Task: estimate the SevenNet-l3i5 (machine-learned potential) result for monoclinic InCuSnS3 in P21/m.
Answer: wavenumber of the lowest-lying optical phonon at the Brillouin zone centre (negative if imaginary) 28.60 1/cm

Task: estimate the r2SCAN result for rhombohedral CdScAsS in R3m.
Answer: wavenumber of the lowest-lying optical phonon at the Brillouin zone centre (negative if imaginary) 41.58 1/cm

Q: What does optPBE-vdW give for tetragonal LaAu2Si2 in I4/mmm?
A: The wavenumber of the lowest-lying optical phonon at the Brillouin zone centre (negative if imaginary) is 51.86 1/cm.

Task: estimate the PET-OMAD-S (machine-learned potential) result for trigonal InAl2NAs2 in P3m1.
Answer: wavenumber of the lowest-lying optical phonon at the Brillouin zone centre (negative if imaginary) 48.12 1/cm

Q: What does PET-OMat-S (machine-learned potential) give for orthorhombic Sr2MnO3 in Immm (fixed Sr2CuO3 cell)?
A: The wavenumber of the lowest-lying optical phonon at the Brillouin zone centre (negative if imaginary) is 118.9 1/cm.

Q: What does PBEsol give for tetragonal BaRuZnGe2 in I-4m2?
A: The wavenumber of the lowest-lying optical phonon at the Brillouin zone centre (negative if imaginary) is 87.63 1/cm, the 300 K lattice-scattering resistivity in the basal plane is 33.94 μΩ cm, the c-axis electron-phonon resistivity at room temperature is 127.9 μΩ cm, the electron-phonon coupling parameter is 0.517 and the average distance an electron travels between collisions at room temperature is 3.870 nm.

Task: estimate the PBEsol result for cubic V3Mo5 in Im-3m.
Answer: wavenumber of the lowest-lying optical phonon at the Brillouin zone centre (negative if imaginary) 188.1 1/cm, electron-phonon coupling parameter 0.264 and average distance an electron travels between collisions at room temperature 15.11 nm

Task: estimate the HSE06 result for cubic VMnAl2 in F-43m (-1% uniaxial strain parallel to [110]).
Answer: wavenumber of the lowest-lying optical phonon at the Brillouin zone centre (negative if imaginary) 167.8 1/cm